Q: What does r2SCAN+rVV10, against HSE06's band edges give for a potassium substitutional on tin (KSn) in Rb4SnO3 [Pbca]?
A: The acceptor ionization energy is 0.84 eV and the min(ET − EV, EC − ET) for the deepest defect level is 0.84 eV.

Q: What does r2SCANh give for Ba3Fe3Ge2NbO14 [P321]?
A: The ΔEf is -2.45 eV atom⁻¹.

Q: What does r2SCAN give for Sc6Ni16Si7 [Fm-3m]?
A: The mass per unit volume is 6.38 g/cm³, the cohesion energy is 5.29 eV atom⁻¹ and the density of states at the Fermi level is 0.657 per eV per atom.

Task: estimate the r2SCAN result for a (0001) slab of MnCo5 [P-62m].
Answer: r2SCAN Ead(H2O) -0.63 eV, r2SCAN Ead(NH3) -0.84 eV and E_ads(H2O) − E_ads(NH3) (r2SCAN) 0.216 eV